Na2LiInBr2Cl4 (P1, No. 1), uniaxial strain ε = -0.8% along [100] | r2SCAN meta-GGA | ε(0): 6
Mg2LiCuV2O8 (Amm2, No. 38) | r2SCAN meta-GGA | ε(0): 10
KTaF6 (Fm-3m) | r2SCAN meta-GGA | ε(0): 3
BaAl2SnO6 (R-3, No. 148) | r2SCAN meta-GGA | ε(0): 10
LuScO2S (P4mm), on the lattice of LaScO2S | GGA-PBEsol | ε(0): 34
CaSnF6 (Fm-3m, No. 225) | GGA-PBEsol | ε(0): 5
Ag2HgI4 (P-42m, No. 111) | GGA-PBEsol (remark: doubtful) | ε(0): 9
K2HSBr (P2_1/m, No. 11) | GGA-PBEsol | ε(0): 6